DFT results

formula & space group & system & functional & remark & formation energy with Fermi level in mid gap [eV] \\
\hline
Al₂MgO₄ & Cmcm & Mg antisite on the Al site, in the growth limit that most favours this defect & r2SCAN with HSE06 band edges & further charges may be stable & -0.87 \\
SrO₂H₂ & Pnma & Ba at the Sr position, in the growth limit that most favours this defect & r2SCAN with HSE06 band edges & - & 0.40 \\
CuAsO4 & C2/m & Si on As's site, in equilibrium with the phases into which the crystal would decompose & r2SCAN+rVV10 with HSE06 band edges & further charges may be stable & 2.05 \\
HfZrO4 & P-4m2 & Zr vacancy, in the growth that favours it most & r2SCAN with HSE06 band edges & - & 1.03 \\